Calculated properties

| Crystal | System | Functional | Remark | Result |
|---|---|---|---|---|
| gaseous In(OEt)3 | name: triethoxoindium | binary-encounter-Bethe (BEB) theory on Hartree-Fock orbitals with an ωB97M-V threshold | not checked against measurements | electron collisional ionisation rate coefficient in a Maxwellian plasma with kT_e = 2 eV 5.3e-16 m³/s |
| [WO₂F₂(OH)(H₂O)]⁻/[WOF₂(OH)₃]²⁻ redox couple in water | - | ωB97M-V/C-PCM//B3LYP-D4 with no outer waters and a literature proton hydration energy | the same calculation in ωB97M-V/SMD missed its lab check | E° vs SHE -1.16 V |
| bare (100) face of TiN | surface Ti atom (bonded to 5 N and H; 0.2 Å below the adsorbate-free surface's top heavy atom) beside the adsorbed product of the step Ta(NtBu)(NEt2)3 → Ta(NtBu)(NEt2)2* + NEt2*, areal coverage of 0.86 per square nanometer | r²SCAN ΔSCF on r²SCAN+rVV10 geometries | its lab check passed, but had no case like this; the product may have lower forms | EB(Ti 2p3/2) − EB(substrate Ti 2p3/2) -0.03 eV; initial-state contribution to the substrate-referenced titanium 2p3/2 binding-energy shift 0.01 eV; final-state contribution to the Ti 2p3/2 core-level shift relative to the substrate peak -0.04 eV |
| reaction SiH₂I₂* → SiHI₂* + H* on Ni-terminated δ-Ni₂Si(100) (axes b < a < c) precovered with 2.9 CH₂CHCH₂ per nm² | A = 1.05 nm² | harmonic transition-state theory on optB88-vdW//rev-vdW-DF2 | the same calculation in rev-vdW-DF2 missed its lab check on clean surfaces' barriers; the layer rearranges into a higher form than its reference, and a lower one may exist; it may split as it lands | log10 of the forward rate constant in s⁻¹ at 200 °C 12.7; log10 of the forward rate constant in s⁻¹ at 300 °C 12.8; log10 of the forward rate constant in s⁻¹ at 400 °C 12.8 |